{"compound": "cubic GaCo3", "space_group": "Pm-3m", "method": "DFT (PBEsol)", "net magnetization [μB/atom]": 1.0}